Calculations on Lu₂S₃ (space group Pnma, orthorhombic) (in the Sb₂S₃ lattice) with HSE06+D3(BJ) yield a theoretical min. direct gap of 2.180 eV.
Calculations on PbZn₄SeTe₄ (space group R3m, rhombohedral) with HSE06 yield a theoretical min. direct gap of 1.438 eV.
Calculations on half-Heusler YPdSb with r2SCANh yield a theoretical min. direct gap of 1.488 eV.
With HSE06, we obtain for Ag₂HgSiSe₄ (space group I-42m, tetragonal) a theoretical min. direct gap of 0.997 eV.
Calculations on AlVO4 (space group F-43m) (+1% biaxial strain in the (001) plane) with HSE06 yield a theoretical min. direct gap of 5.256 eV, a strain energy per atom of 1.021 meV/atom and a mean in-plane stress σ∥ (positive = tensile) of 0.790 GPa.
With r2SCAN+D4, we obtain for In₇PSb₆ (space group I-4m2, tetragonal) (remark: doubtful: the gap is so narrow that the bands may be crossed or inverted) a theoretical min. direct gap of 0.097 eV.
Calculations on MgZnSSe (space group P6₃mc, hexagonal) with AK13 yield a theoretical min. direct gap of 3.451 eV.
With PBEsol, we obtain for AlNbO4 (space group I-4m2) a theoretical min. direct gap of 1.860 eV.
With DD-PBE0, we obtain for GeSi₄ (space group I-4m2, tetragonal) (P = 1.5 GPa) a theoretical min. direct gap of 0.888 eV.
Calculations on Ga₂SiSe (space group I-42d, tetragonal) (+1% biaxial strain in (100), no Poisson relaxation) with HSE06 yield a theoretical min. direct gap of 1.690 eV.
Calculations on Mg₃ZnO₄ (space group P-6m2, hexagonal) (+1.5% biaxial strain in (0001), no Poisson relaxation) with LAK yield a theoretical min. direct gap of 3.370 eV.
Calculations on Au₃NbTe₄ (space group P-43m, cubic) with PBEsol yield a theoretical min. direct gap of 1.195 eV.
With HSE06, we obtain for In₂Ga₄AlSb₇ (space group Imm2, orthorhombic) a theoretical min. direct gap of 0.704 eV.
With HSE06, we obtain for TlCdRhCl6 (space group P312) (+1% biaxial strain in the (10-10) plane, other dimensions held) a theoretical min. direct gap of 3.426 eV, a strain energy per atom of 0.749 meV/atom and a mean in-plane stress σ∥ (positive = tensile) of 0.395 GPa.
With HISS+SOC, we obtain for BiSbV₂O₈ (space group P2, monoclinic) a theoretical min. direct gap of 3.869 eV.
With HSE06, we obtain for RbLiZrF₆ (space group P312, trigonal) a theoretical min. direct gap of 9.395 eV.
With HSE06, we obtain for delafossite LaCuO2 (space group R-3m) (+3% uniaxial strain along [11-20]) a theoretical min. direct gap of 3.901 eV, a strain energy per atom of 6.142 meV/atom and a uniaxial stress (+ tensile, − compressive) of 3.603 GPa.
With TASK, we obtain for C (space group Fd-3m) a theoretical min. direct gap of 5.787 eV. Measurements on C (Fd-3m) find a smallest direct gap of 7.4 eV (diamond, single crystal, 300 K, type IIa, optical).
Calculations on C2Cl4S2 (space group P21/c) with ωB97X yield a theoretical min. direct gap of 9.462 eV.
Calculations on Zn₆SeSTe₄ (space group I222, orthorhombic) (under biaxial strain of -0.8% in the (010) plane) with MS-PBEl yield a theoretical min. direct gap of 0.673 eV.
Calculations on PbHgBr2I2 (space group C2/m) with r2SCAN+rVV10 yield a theoretical min. direct gap of 1.968 eV.
Calculations on Ga₂AlP₂Bi (space group I-4m2, tetragonal) with GW (G0W0@r2SCAN) yield a theoretical min. direct gap of 0.696 eV.
With HSE06, we obtain for Mg₃HgS₄ (space group P-43m, cubic) a theoretical min. direct gap of 2.996 eV.
Calculations on In₂Al₄P₅As (space group P3m1, trigonal) (in the Ga₂Al₄P₅As lattice) with DD-RSH-CAM yield a theoretical min. direct gap of 2.913 eV.
Calculations on InAlTe₃ (space group Cmc2₁, orthorhombic) with DD-r2SCANH+SOC yield a theoretical min. direct gap of 1.377 eV.
Calculations on CdZn₂HgSeTe₃ (space group Cm, monoclinic) with r2SCAN+D3(BJ) yield a theoretical min. direct gap of 0.779 eV.
Calculations on ZnTe (space group F-43m) with HSE06 yield a theoretical min. direct gap of 2.235 eV. In experiments on it, the band gap is 2.2 eV (sphalerite).
With vdW-DF3-opt1, we obtain for Rb₂HfIBr₅ (space group I4mm, tetragonal) (+1.5% shear deformation between [110] and [001]) a theoretical min. direct gap of 2.551 eV.
Calculations on In₂Ga₄P₃Sb₃ (space group P3m1, trigonal) with HSE06 yield a theoretical min. direct gap of 0.267 eV.
With HSE06, we obtain for HgPb₃Se₃Te (space group R3m, rhombohedral) a theoretical min. direct gap of 1.475 eV.
Calculations on AgCuAl₂S₄ (space group I-42m, tetragonal) with DD-RSH-CAM yield a theoretical min. direct gap of 3.121 eV.
With LDA, we obtain for InGaSe₂ (space group Cm, monoclinic) a theoretical min. direct gap of 0.881 eV.